1. NH$_2$ + O → NH + OH reaction with all species adsorbed on Rh(100): RPBE//rev-vdW-DF2 (remark: not checked against measurements) energy of reaction with all species adsorbed separately -0.18 eV
2. decomposition of surface-bound N$_2$O to surface-bound N$_2$ and O on Ir(111) already carrying 9.7 O adatoms per nm², simulation cell of 1.03 nm² in the surface plane: RPBE//rev-vdW-DF2 (remark: not checked against measurements; the search may have missed a lower arrangement of the layer) energy of reaction with all species adsorbed separately -0.69 eV